PET-OMat-S (machine-learned potential) gives WMoAl10 in P312 (+2.25% shear strain between [11-20] and [1-100]) an E_strained − E_unstrained of 2.108 meV/atom and a shear stress τ of 2.000 GPa.
EAM (force field) predicts that rhombohedral Co12TaTi3 in R-3m (+1.2% (0001) biaxial strain) has an E_strained − E_unstrained of 3.515 meV/atom and an average of the two in-plane principal stresses (tension taken as positive) of 3.630 GPa.
SevenNet-0 (machine-learned potential) predicts that a sheet of SnGeHf2O6 (+1.5% biaxial strain in its plane) has an E_strained − E_unstrained of 3.950 meV/atom and an average in-plane stress σ_2D (+ tensile, − compressive) of 1.662 N/m.
MACE-MPA-0 (machine-learned potential) predicts that Mo2CoNiSi2 in R-3m (+1% biaxial strain in the (0001) plane) (remark: doubtful: it relaxed to a cell whose proportions differ from the given one's by over 8%) has an E_strained − E_unstrained of 1.004 meV/atom and an average of the two in-plane principal stresses (tension taken as positive) of 1.140 GPa.